Q: What does transition-state theory on rev-vdW-DF2//r2SCAN+rVV10 give for the reaction Si(nBu)(OH)3 → C4H11O3Si* + H* (by O-H scission, opening one of the surface's Si-O bonds; Si(nBu)(OH)3 = butyltrihydroxysilane) on methyl-terminated amorphous SiO2 with residual OH (2.8 Si-CH3 and 1.4 OH per nm²), a model of SiOCH (supercell area 1.45 nm², p_gas = 10 Pa) (remark: this method missed its lab check on sticking probabilities; one patch of a glass that a learned potential made; the product can fall back, so it assumes a further step that takes 1 s; the slab may have a lower form)?
A: The log10 of the site-normalized net reaction rate in s⁻¹ at 150 °C, with competing channels neglected is -2.7, the log10 of the site-normalized net reaction rate in s⁻¹ at 250 °C, with competing channels neglected is -4.9, the log10 of the site-normalized net reaction rate in s⁻¹ at 350 °C, with competing channels neglected is -6.6 and the log10 of the site-normalized net reaction rate in s⁻¹ at 450 °C, with competing channels neglected is -7.8.

Q: What does optB88-vdW//r2SCAN+rVV10 give for the reaction MoCl5 → MoCl4* + Cl* at a full inhibitor layer of (dimethylamino)trimethylsilane (bound by SiMe3(NMe2) → SiC4H12N* + CH3*; 0.9 per nm²) on unpassivated a-Al2O3 slab without adsorbates (slab cell with a surface area of 1.11 nm²) (remark: not checked against measurements; an unconfirmed saddle; one patch of a glass that a learned potential made)?
A: The transition-state energy relative to the separated reactants is -1.01 eV and the activation barrier relative to the adsorbed state is 0.59 eV.

Task: estimate the PBE0-D3(BJ)//ωB97X-D3(BJ) result for the product complex of the gas-phase silylation InCp + SiH4 → In(SiH3) + CpH (spin singlet) (remark: not checked against measurements).
Answer: H − H(separated reactants) at 298 K 102.0 kJ/mol

Task: estimate the ωB97X-D3(BJ) result for an intermediate of the gas-phase ligand exchange Ir(acac)(CO)2 + SiH2I2 → IrI(CO)2 + SiH2IOC(CH3)(CHC(CH3)(O)) (singlet, with both the old and the new bonds; acac: acetylacetonate).
Answer: iridium–oxygen distance for the bond that the reaction cleaves 2.10 Å, Ir-O MBO (bond broken on reaction) 0.35, silicon–iodine distance for the bond that the reaction cleaves 2.55 Å, Si-I MBO (bond broken on reaction) 0.86, Ir–I distance (bond formed in the reaction) 2.67 Å and Mayer bond order (MBO) of the Ir–I bond created during the reaction 0.52

Task: estimate the DFT-r2SCAN result for (110) cleavage with S replacing Mo atoms at the fracture plane in Mo (#229) (sulfur sheet concentration 3.56/nm², equivalent to 1 in every 4 primitive planar cells, neutral supercell, split at an interlayer distance of 2.23 Å and then relaxed, S on the exposed face).
Answer: work function φ (of the face with S) 4.77 eV

Task: estimate the PBEsol (partly with r2SCAN force constants) + T-matrix and Boltzmann transport result for N on O's site in beta-Ga2O3 (C2/m) (threefold (two tetrahedral Ga neighbors) O site, neutral, 1 unpaired electron, 1e20 defects/cm³, 300 K, relaxation-time approximation) (remark: the same calculation in r2SCAN missed its lab check; leaves out scattering by the defect's spin or reorientation).
Answer: phonon frequency at 50% thermal conductivity accumulation 2.2 THz and phonon MFP Λ at κ_cum/κ_L = 50% 76 nm

Q: What does r2SCAN+rVV10 give for an unsupported (112) thin film of I41/amd anatase TiO2 with a thickness of 6 metal-atom layers (adsorbate density 1 HCl/29 Å² on each face) (remark: not checked against measurements)?
A: The average nearest-neighbour bond length in cation plane 1 counted inwards from the surface (mean of upper and lower faces) is 1.937 Å, the average nearest-neighbour bond length in cation plane 2 counted inwards from the surface (mean of upper and lower faces) is 1.940 Å and the average nearest-neighbour bond length in cation plane 3 counted inwards from the surface (mean of upper and lower faces) is 1.945 Å.

Task: estimate the ωB97M-V/C-PCM//B3LYP-D4 result for the aqueous cleavage of the Ga-O bond of Ga(OH)2(H2O)-OGa(OH)2(H2O) (a cluster model of Ga2O3) by oxalic acid (3 added explicit waters, c(etchant) = 1 mol/L, via initial addition of the new group to the metal) (remark: this method missed its lab check; includes the metal's uptake of water; the metal may hold too few waters; forms with a further bridge, which can be much lower, were left out).
Answer: complexation free energy at 25 °C (reactant complex minus separated reactants) 5.7 kJ/mol, first transition-state free energy referenced to the reactants at infinite separation (gallium–oxygen bond formation, 25 °C) 11.4 kJ/mol, free energy of intermediate 1 (bond not yet cleaved, new ligand other than water bound to the metal) at 25 °C with respect to the separated reactants -34.6 kJ/mol, relative Gibbs energy ΔG of INT2 (bond uncleaved, incoming non-water group bound to the metal, 25 °C, separated reactants as zero) -85.7 kJ/mol, relative Gibbs energy of TS3 (Ga-O scission and H transfer, 25 °C, separated reactants = 0) -22.0 kJ/mol and Gibbs free energy of the product complex relative to the separated reactants at 25 °C -56.5 kJ/mol